First-principles data

Crystal & Symmetry & Case & Method & Remark & ⁶⁹Ga isotropic hyperfine coupling [MHz] & Axial hyperfine coupling constant b of ⁶⁹Ga (with A∥ = a + 2b) [MHz] \\
\hline
β-Ga$_{2}$O$_{3}$ & C2/m, #12 & substitutional cobalt impurity at the gallium site, charge +1, spin 1/2, on the Ga site with 6 O at a mean 2.00 Å, about Cs symmetry, nucleus: Ga with 6 O at 1.92 to 2.13 Å, 3.09 Å from the atom with the most spin, mean of 2 alike & r²SCAN on HSE06 geometries & the isotropic part lacks core polarization; in a test radical the isotropic part was over 25% off the all-electron value & 5.18 & 0.94 \\
GaInO$_{4}$Zn & P2/m, #10 & pair made of a vacancy on the zinc sublattice and a vacancy on the zinc sublattice, Ga and Zn ordered in rows, charge -1, spin 1/2, about C1 symmetry, nucleus: Ga with 5 O at 1.88 to 2.06 Å, 2.89 Å from the atom with the most spin & r²SCAN on HSE06 geometries & the isotropic part lacks core polarization; in a test radical the isotropic part was over 25% off the all-electron value & -61.0 & 1.68 \\
wurtzite GaN & P63mc & Sb on N's site, charge +2, spin 1, about C1 symmetry, nucleus: Ga with 3 N at 1.91 Å and 1 Sb at 2.55 Å, 2.55 Å from the atom with the most spin & PBEsol on HSE06 geometries & the ground state is unsure; the isotropic part lacks core polarization & -42.9 & 11.9 \\